Formula & Symmetry & Case & Method & Ionization energy [eV] & measured \\
\hline
InAs & - & (110)-cut slab, approximately 9 Å thick, with Sb on the outermost As sites & MS2 & 4.57 & - \\
ordered Mg$_{0.5}$Zn$_{0.5}$O (010) surface & Pmmn & 4.2 Å slab & HSE06@PBE & 6.58 & - \\
wurtzite CdSe (10$\bar{1}$0) surface & - & 11.2 Å slab & GGA-PBEsol & 5.69 & CdSe (P63mc): ionisation energy = 6.65 eV \\
tetragonal HfO$_{2}$ (100) surface & - & 7.2 Å slab & PBE+rVV10L & 5.88 & - \\